Al-doped antipolar orthorhombic Pbca HfO2 with 6.25% Al on the cation sites and 1.56% charge-compensating O vacancies on the O sites, polar-phase (001) in-plane lattice, ε_∥ = +1%, this phase in its lowest-energy epitaxial orientation, single quasirandom Hf30Al2O63 supercell
functional: DFT (PBEsol)
remark: not checked against measurements
energy relative to the polar orthorhombic Pca2_1 film: 1.1 meV per formula unit

antipolar orthorhombic (Pbca) ZrO2 with Gd on 6.25% of the cation sites and compensating vacancies on 1.56% of the O sites, clamped to the polar phase's (001) plane at +1% biaxial strain, in its own lowest orientation, one quasi-random Zr30Gd2O63 cell
functional: r²SCAN+rVV10
remark: not checked against measurements
energy relative to the polar orthorhombic Pca2_1 film: -11.9 meV per formula unit

Ca-doped antipolar orthorhombic Pbca Hf0.5Zr0.5O2 with 3.12% Ca on the cation sites and 1.56% charge-compensating O vacancies on the O sites, polar-phase (001) in-plane lattice, ε_∥ = +2%, this phase in its lowest-energy epitaxial orientation, single quasirandom Zr16Hf15CaO63 supercell
functional: r2SCAN meta-GGA
remark: not checked against measurements
energy relative to the polar orthorhombic Pca2_1 film: -21.3 meV per formula unit

polar orthorhombic (Pca21) HfO2 with Ca on 3.12% of the cation sites and compensating vacancies on 1.56% of the O sites, clamped to the polar phase's (111) plane at -3% biaxial strain, in its own lowest orientation, one quasi-random Hf31CaO63 cell
functional: DFT (PBEsol)
remark: not checked against measurements
energy relative to the polar orthorhombic Pca2_1 film: -0.5 meV per formula unit

antipolar Pbca phase of ZrO2 with 6.25% Ge substitution on the cation sublattice, polar-phase (111) in-plane lattice, ε_∥ = -2%, this phase in its lowest-energy epitaxial orientation, single quasirandom Zr30Ge2O64 supercell
functional: r2SCAN meta-GGA
remark: not checked against measurements
energy relative to the polar orthorhombic Pca2_1 film: 2.4 meV per formula unit

ZrO2 with the antipolar Pbca structure, epitaxially strained to the (001) plane of the polar phase at +2% biaxial strain, in its own lowest-energy orientation
functional: r2SCAN meta-GGA
remark: not checked against measurements
energy relative to the polar orthorhombic Pca2_1 film: -12.6 meV per formula unit

P42/nmc tetragonal HfO2, Sr on 3.12% of cation sites, compensating O vacancies on 1.56% of O sites, polar-phase (001) in-plane lattice, ε_∥ = -3%, this phase in its lowest-energy epitaxial orientation, single quasirandom Hf31SrO63 supercell
functional: HSE06 on r²SCAN+rVV10 geometries
remark: the same calculation in r2SCAN+rVV10 missed its lab check; the tetragonal cell is distorted, and is tetragonal only on average
energy relative to the polar orthorhombic Pca2_1 film: 9.4 meV per formula unit

P42/nmc tetragonal Hf0.5Zr0.5O2 containing 6.25% germanium on the metal sites, polar-phase (001) in-plane lattice, ε_∥ = +1%, this phase in its lowest-energy epitaxial orientation, single quasirandom Hf15Zr15Ge2O64 supercell
functional: HSE06 on r²SCAN+rVV10 geometries
remark: the same calculation in r2SCAN+rVV10 missed its lab check; the tetragonal cell is distorted, and is tetragonal only on average
energy relative to the polar orthorhombic Pca2_1 film: -3.2 meV per formula unit

antipolar orthorhombic (Pbca) ZrO2 with Mg on 3.12% of the cation sites and compensating vacancies on 1.56% of the O sites, clamped to the polar phase's (111) plane at 0% biaxial strain, in its own lowest orientation, one quasi-random Zr31MgO63 cell
functional: DFT-LDA
remark: not checked against measurements
energy relative to the polar orthorhombic Pca2_1 film: -9.0 meV per formula unit

antipolar Pbca phase of ZrO2 with 6.25% Ti substitution on the cation sublattice, polar-phase (111) in-plane lattice, ε_∥ = +3%, this phase in its lowest-energy epitaxial orientation, single quasirandom Zr30Ti2O64 supercell
functional: r²SCAN+rVV10
remark: not checked against measurements; the polar phase is strongly distorted
energy relative to the polar orthorhombic Pca2_1 film: 27.8 meV per formula unit

Sr-doped antipolar orthorhombic Pbca ZrO2 with 3.12% Sr on the cation sites and 1.56% charge-compensating O vacancies on the O sites, polar-phase (001) in-plane lattice, ε_∥ = 0%, this phase in its lowest-energy epitaxial orientation, single quasirandom Zr31SrO63 supercell
functional: HSE06 on r²SCAN+rVV10 geometries
remark: not checked against measurements
energy relative to the polar orthorhombic Pca2_1 film: -6.3 meV per formula unit

Pca2₁ Hf0.5Zr0.5O2 with 6.25% La on cation sites, compensated by vacancies on 1.56% of O sites, polar-phase (001) in-plane lattice, ε_∥ = -2%, this phase in its lowest-energy epitaxial orientation, single quasirandom Hf15Zr15La2O63 supercell
functional: r²SCAN+rVV10
remark: not checked against measurements
energy relative to the polar orthorhombic Pca2_1 film: -22.8 meV per formula unit